Calculated properties

| Formula | Symmetry | Case | Functional | Remark | Lowest stable charge [e] |
|---|---|---|---|---|---|
| ferroelectric orthorhombic hafnium oxide | - | vanadium-for-Hf substitution | DD-RSH-CAM | a charge may not be stable; the carriers may be the host's own; this method missed its lab check | -3 |
| tetragonal PbTiO3 | P4mm | Si on Pb's site | r2SCAN with HSE06 band edges | a lower state may be missing | 0.00 |